Simulation summary

Crystal	System	Theory	Remark	Result
aqueous cleavage of the Si-O bond of Si(OH)3-OAl(OH)3⁻ (a cluster model of a silicate of Al) by HF with H3O⁺	associative route in 1 M pre-associated etchant with 3 extra explicit solvent waters	LC-ωPBE-D3(BJ)/SMD//B3LYP-D4	this method missed its lab check; the change with temperature is unreliable; the metal has fewer neighbors than in many solids, so may react far more easily than its film; the metal may hold too few waters; forms with a further bridge, which can be much lower, were left out	log10 of the Eyring rate per bond in s⁻¹ (80 °C, 1 mol/L of preassociated etchant) 4.3
aqueous cleavage of the Si-C bond of Si(OH)3-CH=CH2 (a cluster model of a low-k film, as made or after a plasma) by HF	associative attack at 1 molar etchant, with 3 more water molecules included explicitly	PBE0-D3(BJ)/SMD//B3LYP-D4	this method missed its lab check; the change with temperature is unreliable	log10 of the Eyring rate per bond in s⁻¹ (80 °C, 1 mol/L of etchant) -8.0
Si–N bond cleavage in the silicon nitride cluster model Si(NHSiH3)2(OH)-NHSiH3 by HF with acetic acid in aqueous solution	associative route in 1 M pre-associated etchant with 3 extra explicit solvent waters	PBE0-D3(BJ)/SMD//B3LYP-D4	this method missed its lab check; the change with temperature is unreliable; ωB97M-V's Si-N barriers are far below those from measured etch rates	log10 of the Eyring rate per bond in s⁻¹ (80 °C, 1 mol/L of preassociated etchant) 5.0
aqueous Hf(OH)3-OHf(OH)3 + HF + H3O⁺ reaction (Hf–O cleavage, HfO2 cluster model)	route starting with metal binding of the new group, in 1 M pre-associated etchant with 3 extra explicit solvent waters	r²SCAN-D4/SMD//B3LYP-D4	this method missed its lab check; the change with temperature is unreliable; the metal has fewer neighbors than in many solids, so may react far more easily than its film; the metal may hold too few waters; ωB97M-V's barriers on metals are below measured ones; forms with a further bridge, which can be much lower, were left out	log10 of the Eyring rate per bond in s⁻¹ (80 °C, 1 mol/L of preassociated etchant) 3.8
the aqueous cleavage of the Si-O bond of SiF3-OSiH3 (a cluster model of SiO2) by HF with H3O⁺	3 further explicit waters, etchant at 1 mol/L, its parts already together, associative path	ωB97M-V/C-PCM//B3LYP-D4	this method missed its lab check; the change with temperature is unreliable	log10 of the Eyring rate per bond in s⁻¹ (80 °C, 1 mol/L of preassociated etchant) 3.3
rupture of the Ge–O linkage of GeH3-OH by the F⁻ anion with water as solvent	associative attack at 1 molar etchant, with 3 more water molecules included explicitly	DLPNO-CCSD(T)/CBS//B3LYP-D4 plus ωB97M-V/SMD solvation	this method missed its lab check; the change with temperature is unreliable; rough, as its top isn't a saddle	log10 of the Eyring rate per bond in s⁻¹ (80 °C, 1 mol/L of etchant) -1.8
HF2⁻-induced rupture of the Ge–O linkage of GeH3-OH in aqueous medium	associative attack at 1 molar etchant, with 3 more water molecules included explicitly	LC-ωPBE-D3(BJ)/SMD//B3LYP-D4	this method missed its lab check; the change with temperature is unreliable; rough, as its top isn't a saddle	log10 of the Eyring rate per bond in s⁻¹ (80 °C, 1 mol/L of etchant) 3.4
aqueous-phase scission of the silicon–oxygen bond in Si(OH)3-OSiH3 (a molecular model for SiO2) by the HF2⁻ ion	associative attack at 1 molar etchant, with 4 more water molecules included explicitly	r²SCAN-D4/SMD//B3LYP-D4	this method missed its lab check; the change with temperature is unreliable	log10 of the Eyring rate per bond in s⁻¹ (80 °C, 1 mol/L of etchant) 4.6
aqueous cleavage of the Si-O bond of Si(CH2Cl)(OH)2-OSiH3 (a cluster model of a low-k film or a silane's monolayer) by F⁻	associative attack at 1 molar etchant, with 3 more water molecules included explicitly	DLPNO-CCSD(T)/CBS//B3LYP-D4 plus ωB97M-V/SMD solvation	this method missed its lab check; the change with temperature is unreliable	log10 of the Eyring rate per bond in s⁻¹ (80 °C, 1 mol/L of etchant) 1.5
Ge–Si bond oxidation in GeHF2-SiH3 (SiGe cluster model) by aqueous H2O2	3 more waters included explicitly, 1 mol dm⁻³ etchant, oxidation proceeds stepwise	LC-ωPBE-D3(BJ)/SMD//B3LYP-D4	this method missed its lab check; the change with temperature is unreliable; ωB97M-V's barriers for Ge and SiGe are far above those from measured etch rates	log10 of the Eyring rate per bond in s⁻¹ (80 °C, 1 mol/L of etchant) -7.4
breaking of the Ge-Sn bond in a cluster model of GeSn, GeH2(OH)-SnH3, on reaction with F⁻ in the aqueous phase	explicit solvation by 3 extra waters, 1 molar etchant, direct channel, not via an adduct	r²SCAN-D4/SMD//B3LYP-D4	this method missed its lab check; the change with temperature is unreliable	log10 of the Eyring rate per bond in s⁻¹ (80 °C, 1 mol/L of etchant) -5.3
Ge(GeH3)2(SiH3)-H + H2O (aqueous Ge-H cleavage, SiGe cluster model)	direct reaction in pure water with 3 more waters included explicitly, no intermediate adduct	ωB97M-V/C-PCM//B3LYP-D4	this method missed its lab check; the change with temperature is unreliable; ωB97M-V's barriers for Ge and SiGe are far above those from measured etch rates	log10 of the Eyring rate per bond in s⁻¹ (80 °C, in pure water) -20.0; log10 of the Eyring rate per bond in s⁻¹ (160 °C, in pure water) -15.5